HSE06-D3//r2SCAN+rVV10 predicts that HCl adsorbed on GaN(0001), with OH on three in four of the top Ga atoms and H2O on the rest (coverage 0.95 per nm², reacted: split into Cl (unbound) and H (on O), 1 Cl-H bond opened) (remark: not checked against measurements; the slab has an unscreened polarization field; the surface is metastable, as it has a lower form; other products may be lower) has a reactive adsorption energy from the gas (negative if exothermic) of -1.02 eV. ωB97M-V//r2SCAN+rVV10 predicts that B2H6 on non-crystalline Si3N4 with surface densities of 4.3 NH2 and 4.3 NH per nm² (coverage 0.86 per nm², reacted: 1 of its B on 1 N, rearranged, and in the adsorbate 1 B-H bond opened) (remark: not checked against measurements; one small patch, and a learned potential made the glass; the surface is metastable, as it has a lower form; other products may be lower) has a reactive adsorption energy from the gas (negative if exothermic) of -1.02 eV. r2SCAN+rVV10 predicts that In(CH3)3 adsorbate on the bare Cu(111) surface (coverage 1.14 per nm², reacted: split into InCH3 (on Cu) and 2 × CH3 (on Cu), 2 In-C bonds opened) (remark: this method missed its lab check; other products may be lower) has a reactive adsorption energy from the gas (negative if exothermic) of -1.96 eV. r2SCAN+rVV10 predicts that AlHMe2 adsorbed on bare Mo(110) (coverage 0.89 per nm², reacted: split into AlCH3 (on Mo), H (on Mo) and CH3 (on Mo), 1 Al-H and 1 Al-C bonds opened) (remark: this method missed its lab check; counts from the monomer, though the vapour can be largely dimers; other products may be lower) has a reactive adsorption energy from the gas (negative if exothermic) of -3.75 eV.